Calculated properties

Q: What does DFT-r2SCAN give for the barium iridium carbide Ba<sub>3</sub>IrC<sub>4</sub> (C2/m, No. 12)?
A: The single-crystal elastic constant C44 is 18.5 GPa, the single-crystal elastic constant C55 is 28.5 GPa, the single-crystal elastic constant C66 is 9.2 GPa, the single-crystal elastic constant C15 is -21.8 GPa, the single-crystal elastic constant C25 is 9.8 GPa and the single-crystal elastic constant C35 is 11.9 GPa.

Q: What does r²SCAN+U give for the bismuth iron indium oxide BiFe<sub>2</sub>InO<sub>6</sub> (R3, No. 146)?
A: The single-crystal elastic constant C15 is -6.7 GPa.

Q: What does DFT-r2SCAN give for intermetallic MgZrZn<sub>11</sub> (C2/m, No. 12)?
A: The single-crystal elastic constant C11 is 131 GPa, the single-crystal elastic constant C12 is 65.7 GPa, the single-crystal elastic constant C13 is 61.7 GPa, the single-crystal elastic constant C22 is 175 GPa, the single-crystal elastic constant C23 is 72.5 GPa and the single-crystal elastic constant C33 is 162 GPa.

Q: What does r²SCAN+rVV10 give for MnC6N2H4Br2 (P21)?
A: The single-crystal elastic constant C44 is 17.1 GPa, the single-crystal elastic constant C55 is 3.0 GPa, the single-crystal elastic constant C66 is 3.8 GPa, the single-crystal elastic constant C15 is 0.2 GPa, the single-crystal elastic constant C25 is -0.5 GPa and the single-crystal elastic constant C35 is -0.9 GPa.

Task: estimate the DFT-r2SCAN result for kyawthuite (bismuth antimonate).
Answer: single-crystal elastic constant C11 275 GPa, single-crystal elastic constant C12 67.8 GPa, single-crystal elastic constant C13 64.0 GPa, single-crystal elastic constant C22 193 GPa, single-crystal elastic constant C23 71.1 GPa and single-crystal elastic constant C33 155 GPa

Q: What does DFT-r2SCAN give for HfZr2FeRh2Al3 (Amm2)?
A: The single-crystal elastic constant C44 is 60.8 GPa, the single-crystal elastic constant C55 is 83.5 GPa and the single-crystal elastic constant C66 is 86.2 GPa.

Q: What does DFT-r2SCAN give for HfPtZn (Cmcm)?
A: The single-crystal elastic constant C11 is 260 GPa, the single-crystal elastic constant C12 is 147 GPa, the single-crystal elastic constant C13 is 111 GPa, the single-crystal elastic constant C22 is 216 GPa, the single-crystal elastic constant C23 is 147 GPa and the single-crystal elastic constant C33 is 265 GPa.

Task: estimate the DFT-r2SCAN result for La2Fe2B2C (C2/m).
Answer: single-crystal elastic constant C46 1.1 GPa

Q: What does DFT-r2SCAN give for AgSnSbS<sub>4</sub> (Imma, No. 74)?
A: The single-crystal elastic constant C44 is 20.0 GPa, the single-crystal elastic constant C55 is 25.8 GPa and the single-crystal elastic constant C66 is 9.4 GPa.

Task: estimate the DFT-r2SCAN result for intermetallic LaCoRu (Imma, No. 74).
Answer: single-crystal elastic constant C44 41.1 GPa, single-crystal elastic constant C55 34.7 GPa and single-crystal elastic constant C66 24.7 GPa

Task: estimate the DFT-r2SCAN result for W2Rh5Pt (Amm2).
Answer: single-crystal elastic constant C11 534 GPa, single-crystal elastic constant C12 220 GPa, single-crystal elastic constant C13 226 GPa, single-crystal elastic constant C22 496 GPa, single-crystal elastic constant C23 197 GPa and single-crystal elastic constant C33 486 GPa

Q: What does DFT-r2SCAN give for the magnesium rhodium phosphide Mg<sub>3</sub>Rh<sub>7</sub>P<sub>4</sub> (C2/m, No. 12)?
A: The single-crystal elastic constant C11 is 246 GPa, the single-crystal elastic constant C12 is 138 GPa, the single-crystal elastic constant C13 is 161 GPa, the single-crystal elastic constant C22 is 253 GPa, the single-crystal elastic constant C23 is 130 GPa and the single-crystal elastic constant C33 is 224 GPa.

Q: What does DFT-r2SCAN give for V8Mn (I4/mmm)?
A: The single-crystal elastic constant C11 is 254 GPa, the single-crystal elastic constant C12 is 85.3 GPa, the single-crystal elastic constant C13 is 94.4 GPa, the single-crystal elastic constant C33 is 226 GPa, the single-crystal elastic constant C44 is 11.5 GPa and the single-crystal elastic constant C66 is 14.0 GPa.

Q: What does r²SCAN+rVV10 give for the silver tantalum vanadium sulfide Ag<sub>6</sub>TaVS<sub>8</sub> (P-4m2, No. 115)?
A: The single-crystal elastic constant C11 is 39.1 GPa, the single-crystal elastic constant C12 is 28.0 GPa, the single-crystal elastic constant C13 is 12.3 GPa, the single-crystal elastic constant C33 is 54.7 GPa, the single-crystal elastic constant C44 is 5.5 GPa and the single-crystal elastic constant C66 is 21.1 GPa.

Task: estimate the DFT-r2SCAN result for the scandium ruthenium silicide Sc<sub>3</sub>RuSi<sub>3</sub> (C2/m, No. 12).
Answer: single-crystal elastic constant C11 224 GPa, single-crystal elastic constant C12 80.2 GPa, single-crystal elastic constant C13 52.1 GPa, single-crystal elastic constant C22 212 GPa, single-crystal elastic constant C23 79.4 GPa and single-crystal elastic constant C33 242 GPa

Q: What does r²SCAN+U give for V<sub>2</sub>O<sub>3</sub>F<sub>3</sub> (P1, No. 1)?
A: The single-crystal elastic constant C45 is -5.1 GPa, the single-crystal elastic constant C46 is -5.2 GPa and the single-crystal elastic constant C56 is 14.0 GPa.